Crystal	Case	Theory	Remark	Result
Si at the Σ19 (331)[1-10] symmetric tilt grain boundary in fcc Cu	one solute atom per 1.11 nm²	GGA-PBEsol	only its sign in r2SCAN was checked against measurements	Rice-Wang change in the work of separation per solute atom (negative if embrittling) (solute at its most stable site on either fracture surface) -0.18 eV
Sb at the Σ17 (530)[001] symmetric tilt grain boundary in bcc Mo	one solute atom per 0.87 nm²	r²SCAN	only its sign was checked against measurements	Rice-Wang change in the work of separation per solute atom (negative if embrittling) (solute at its most stable site on either fracture surface) -2.68 eV; change in the work of separation per area (solute at its most stable site on either fracture surface) -0.49 J/m²
antimony at the (10-12)[1-210] symmetric tilt grain boundary in hcp ruthenium	one solute atom per 0.69 nm²	r²SCAN	only its sign was checked against measurements	Rice-Wang change in the work of separation per solute atom (negative if embrittling) (solute left where the cleavage finds it) -1.11 eV; change in the work of separation per area (solute left where the cleavage finds it) -0.26 J/m²
C at the coincidence interface of Cu(111) with two sheets of 2H-MoS2	one solute atom per 1.04 nm², matched at 19:12 surface cells, rotated by 6.6°, MoS2 strained by -0.2% and -0.2%	rev-vdW-DF2	the same calculation in r2SCAN missed its lab check; an idealized interface, with no sites tried inside the MoS2	Rice-Wang change in the work of separation per solute atom (negative if embrittling) (solute on the Cu fracture surface) -0.04 eV
H at the Σ5 symmetric tilt grain boundary on the (210) plane with [001] tilt axis in fcc Ag	one solute atom per 0.75 nm²	RPBE	only its sign in r2SCAN was checked against measurements	Rice-Wang change in the work of separation per solute atom (negative if embrittling) (solute at its most stable site on either fracture surface) -0.33 eV
C at the Σ5 (001) twist grain boundary in fcc Ir	one solute atom per 0.74 nm²	r²SCAN	only its sign was checked against measurements	Rice-Wang change in the work of separation per solute atom (negative if embrittling) (solute left where the cleavage finds it) -0.75 eV; change in the work of separation per area (solute left where the cleavage finds it) -0.16 J/m²
substitutional Sn on the Al site at the Σ3 (111)[1-10] symmetric tilt grain boundary of CsCl-type RhAl	one solute atom per 0.61 nm²	RPBE	not checked against measurements; the fracture surfaces are metastable	Rice-Wang change in the work of separation per solute atom (negative if embrittling) (solute at its most stable site on either fracture surface) -2.02 eV
C substituting for Si at the coincidence interface of C54 TiSi2(001) with N-terminated TiN(111)	one solute atom per 1.38 nm², matched at 7:19 surface cells, rotated by 4.2°, TiN strained by -3.1% and -3.6%, with a the shortest axis and c the longest	RPBE	the same calculation in r2SCAN missed its lab check; an idealized interface, with no sites tried inside the TiN; the host has moments that may be an artifact; the conductor would break within itself first; the fracture surfaces are metastable	Rice-Wang change in the work of separation per solute atom (negative if embrittling) (solute on the TiSi2 fracture surface) -0.51 eV
Cr at the Cu(111)/Ru(0001) coincidence interface	one solute atom per 0.72 nm², matched at 13:12 surface cells, rotated by 16.1°, Ru strained by -2.7% and -2.7%	GGA-PBEsol	the same calculation in r2SCAN missed its lab check; an idealized interface, with no sites tried inside the Ru; the conductor would break within itself first	Rice-Wang change in the work of separation per solute atom (negative if embrittling) (solute on the Ru fracture surface) 0.71 eV
Ru substituting for Al at the coincidence interface of Al-terminated θ-CuAl2(001) with two sheets of graphene	one solute atom per 1.08 nm², matched at 3:20 surface cells, rotated by 15°, graphene strained by 3.5% and -0.4%	r²SCAN+rVV10	the same calculation in r2SCAN missed its lab check; an idealized interface, with no sites tried inside the graphene	Rice-Wang change in the work of separation per solute atom (negative if embrittling) (solute on the CuAl2 fracture surface) -0.06 eV; change in the work of separation per area (solute on the CuAl2 fracture surface) -0.01 J/m²
W at the coincidence interface of Ir(111) with bcc Ta(110)	one solute atom per 0.77 nm², matched at 6:5 surface cells, rotated by 19.5°, Ta strained by 0.8% and -1.3%	r²SCAN	this method missed its lab check; an idealized interface, with no sites tried inside the Ta; the conductor would break within itself first	Rice-Wang change in the work of separation per solute atom (negative if embrittling) (solute on the Ir fracture surface) -0.54 eV; change in the work of separation per area (solute on the Ir fracture surface) -0.11 J/m²
O interstitial at the coincidence-site interface between NiSi2(111) (Si-terminated) and TiN(111) (N-terminated)	one solute atom per 0.88 nm², matched at 7:12 surface cells, rotated by 10.9°, TiN strained by -2.8% and -2.8%	GGA-PBEsol	the same calculation in r2SCAN missed its lab check; an idealized interface, with no sites tried inside the TiN; the fracture surfaces are metastable; the conductor would break within itself first	Rice-Wang change in the work of separation per solute atom (negative if embrittling) (solute on the TiN fracture surface) 2.68 eV
chlorine at the coincidence-lattice interface between the (001) faces of W and TiN	one solute atom per 0.80 nm², matched at 8:9 surface cells, rotated by 45°, TiN strained by -0.2% and -0.2%	RPBE	the same calculation in r2SCAN missed its lab check; an idealized interface, with no sites tried inside the TiN; a lower, rearranged form isn't counted	Rice-Wang change in the work of separation per solute atom (negative if embrittling) (solute on the W fracture surface) -3.85 eV
interstitial O at the (114)[1-10] symmetric tilt grain boundary in C11b MoSi2	one solute atom per 0.81 nm²	r²SCAN	not checked against measurements; the host has moments that may be an artifact; the fracture surfaces are metastable	Rice-Wang change in the work of separation per solute atom (negative if embrittling) (solute left where the cleavage finds it) -1.73 eV; change in the work of separation per area (solute left where the cleavage finds it) -0.34 J/m²; free-surface segregation energy from an interstitial site in bulk MoSi2 (negative if bound) (solute left where the cleavage finds it) -4.51 eV
Mn-doped Rh(111)/bcc Ta(110) coincidence interface	one solute atom per 0.75 nm², matched at 6:5 surface cells, rotated by 19.5°, Ta strained by -0.4% and -2.4%	RPBE	the same calculation in r2SCAN missed its lab check; an idealized interface, with no sites tried inside the Ta; the conductor would break within itself first	Rice-Wang change in the work of separation per solute atom (negative if embrittling) (solute on the Ta fracture surface) 0.95 eV
platinum at the coincidence interface joining the (111) face of copper to the tantalum-terminated (0001) face of trigonal Ta2N	one solute atom per 0.72 nm², matched at 13:9 surface cells, rotated by 13.9°, Ta2N strained by -1.2% and -1.2%	r²SCAN	this method missed its lab check; an idealized interface, with no sites tried inside the Ta2N; the conductor would break within itself first	Rice-Wang change in the work of separation per solute atom (negative if embrittling) (solute on the Cu fracture surface) 0.16 eV; change in the work of separation per area (solute on the Cu fracture surface) 0.04 J/m²
Si-site Ni at the (131) twin boundary in the C54 phase of TiSi2	one solute atom per 0.73 nm², with a the shortest axis and c the longest	r²SCAN	not checked against measurements	Rice-Wang change in the work of separation per solute atom (negative if embrittling) (solute left where the cleavage finds it) 0.57 eV; change in the work of separation per area (solute left where the cleavage finds it) 0.12 J/m²; free-surface segregation energy from a substitutional site in bulk TiSi2 (negative if bound) (solute left where the cleavage finds it) -0.67 eV
silver at the coincidence-lattice interface of iridium (111) with the (0001) face of β-phase Si3N4	one solute atom per 1.60 nm², matched at 25:3 surface cells, rotated by 30°, Si3N4 strained by 3.2% and 3.2%	GGA-PBEsol	the same calculation in r2SCAN missed its lab check; an idealized interface, with no sites tried inside the Si3N4; the fracture surfaces are metastable; includes a transfer of charge that parted faces wouldn't have	Rice-Wang change in the work of separation per solute atom (negative if embrittling) (solute on the Si3N4 fracture surface) 0.57 eV
substitutional Sn on the Ru site at the Σ3 (111)[1-10] symmetric tilt grain boundary of CsCl-type RuAl	one solute atom per 0.62 nm²	r²SCAN	not checked against measurements; a lower, rearranged form isn't counted; may depend strongly on the coverage; the fracture surfaces are metastable	Rice-Wang change in the work of separation per solute atom (negative if embrittling) (solute at its most stable site on either fracture surface) -3.20 eV; change in the work of separation per area (solute at its most stable site on either fracture surface) -0.83 J/m²; free-surface segregation energy from a substitutional site in bulk RuAl (negative if bound) (solute at its most stable site on either fracture surface) -3.23 eV
Ru replacing W at the coincidence heterointerface of the tetragonal polymorph of WSi2, (110) face, and the Ta-terminated (0001) face of WC-prototype TaN	one solute atom per 0.71 nm², matched at 4:9 surface cells, rotated by 0.2°, TaN strained by 3.1% and 2.3%	GGA-PBEsol	the same calculation in r2SCAN missed its lab check; an idealized interface, with no sites tried inside the TaN; the conductor would break within itself first	Rice-Wang change in the work of separation per solute atom (negative if embrittling) (solute on the TaN fracture surface) 2.08 eV
Zr at the coherent Cu(111)–2 ML h-BN interface	one solute atom per 0.66 nm², matched at 1:1 surface cells, rotated by 0°, BN strained by 0.7% and 0.7%	r²SCAN+rVV10	the same calculation in r2SCAN missed its lab check; an idealized interface, with no sites tried inside the BN; includes a transfer of charge that parted faces wouldn't have	Rice-Wang change in the work of separation per solute atom (negative if embrittling) (solute on the BN fracture surface) 4.88 eV; change in the work of separation per area (solute on the BN fracture surface) 1.19 J/m²
P at the coincidence interface of Cu(111) with N-terminated wurtzite AlN(000-1)	one solute atom per 0.72 nm², matched at 13:9 surface cells, rotated by 13.9°, AlN strained by -2.2% and -2.2%	r²SCAN	this method missed its lab check; an idealized interface, with no sites tried inside the AlN; the cell's two interfaces act on each other across the thin layer; the fracture surfaces are metastable; the conductor would break within itself first; includes a transfer of charge that parted faces wouldn't have	Rice-Wang change in the work of separation per solute atom (negative if embrittling) (solute on the AlN fracture surface) -3.02 eV; change in the work of separation per area (solute on the AlN fracture surface) -0.67 J/m²
Ti at the Rh(111)/TaN(0001) coincidence interface with N-terminated WC-type TaN	one solute atom per 1.00 nm², matched at 16:13 surface cells, rotated by 13.9°, TaN strained by 1.5% and 1.5%	r²SCAN	this method missed its lab check; an idealized interface, with no sites tried inside the TaN; the host has moments that may be an artifact; the fracture surfaces are metastable	Rice-Wang change in the work of separation per solute atom (negative if embrittling) (solute on the Rh fracture surface) 0.89 eV; change in the work of separation per area (solute on the Rh fracture surface) 0.14 J/m²
Ge at the coincidence interface of Cu(111) with N-terminated WC-type TaN(0001)	one solute atom per 0.66 nm², matched at 4:3 surface cells, rotated by 30°, TaN strained by -0.6% and -0.6%	r²SCAN	this method missed its lab check; an idealized interface, with no sites tried inside the TaN; the fracture surfaces are metastable	Rice-Wang change in the work of separation per solute atom (negative if embrittling) (solute on the Cu fracture surface) -0.80 eV; change in the work of separation per area (solute on the Cu fracture surface) -0.19 J/m²
W substitution for Ni at the (011) TB in MnP-type NiSi	one solute atom per 0.66 nm²	RPBE	not checked against measurements	Rice-Wang change in the work of separation per solute atom (negative if embrittling) (solute at its most stable site on either fracture surface) 0.09 eV
H at the bcc W Σ5 (310)[001] symmetric tilt GB	one solute atom per 0.79 nm²	r²SCAN	only its sign was checked against measurements	Rice-Wang change in the work of separation per solute atom (negative if embrittling) (solute at its most stable site on either fracture surface) -0.70 eV; change in the work of separation per area (solute at its most stable site on either fracture surface) -0.14 J/m²
interstitial C at the coincidence interface of NiAl(110) with Ru(0001)	one solute atom per 0.93 nm², matched at 8:15 surface cells, rotated by 30°, Ru strained by -0.2% and -2.2%	r²SCAN	this method missed its lab check; an idealized interface, with no sites tried inside the Ru; the conductor would break within itself first	Rice-Wang change in the work of separation per solute atom (negative if embrittling) (solute on the Ru fracture surface) -0.62 eV; change in the work of separation per area (solute on the Ru fracture surface) -0.11 J/m²
In at the coincidence interface of Ru(0001) with Ti-terminated TiN(111)	one solute atom per 1.01 nm², matched at 16:13 surface cells, rotated by 13.9°, TiN strained by 0.3% and 0.3%	r²SCAN	this method missed its lab check; an idealized interface, with no sites tried inside the TiN; the conductor would break within itself first	Rice-Wang change in the work of separation per solute atom (negative if embrittling) (solute on the Ru fracture surface) -1.73 eV; change in the work of separation per area (solute on the Ru fracture surface) -0.27 J/m²
substitutional P at an Al site of the coincidence interface joining Al-terminated θ-phase CuAl2(001) to Ta-terminated WC-structured TaN(0001)	one solute atom per 1.08 nm², matched at 3:15 surface cells, rotated by 15°, TaN strained by 0.1% and -3.7%	RPBE	the same calculation in r2SCAN missed its lab check; an idealized interface, with no sites tried inside the TaN; may depend strongly on the coverage; the conductor would break within itself first; the fracture surfaces are metastable	Rice-Wang change in the work of separation per solute atom (negative if embrittling) (solute on the TaN fracture surface) -2.06 eV
Ti at an Al site of the [-111] Σ7 (321) symmetric tilt grain boundary in NiAl with the CsCl structure	one solute atom per 0.92 nm²	GGA-PBEsol	not checked against measurements	Rice-Wang change in the work of separation per solute atom (negative if embrittling) (solute left where the cleavage finds it) 0.27 eV
Cl on a Si site at the Si-terminated NiSi2(111)/O-terminated α-quartz SiO2(0001) coincidence interface	one solute atom per 0.88 nm², matched at 7:4 surface cells, rotated by 19.1°, SiO2 strained by 2.4% and 2.4%	RPBE	the same calculation in r2SCAN missed its lab check; an idealized interface, with no sites tried inside the SiO2; the partner has distorted; the conductor would break within itself first; the bare oxygen-rich face may have a lower form	Rice-Wang change in the work of separation per solute atom (negative if embrittling) (solute on the NiSi2 fracture surface) -1.61 eV
Pt at the coincidence interface of Mo(110) with TiN(001)	one solute atom per 0.84 nm², matched at 12:10 surface cells, rotated by 26.2°, TiN strained by -1.9% and -4.1%	RPBE	the same calculation in r2SCAN missed its lab check; an idealized interface, with no sites tried inside the TiN; the fracture surfaces are metastable	Rice-Wang change in the work of separation per solute atom (negative if embrittling) (solute on the Mo fracture surface) -0.71 eV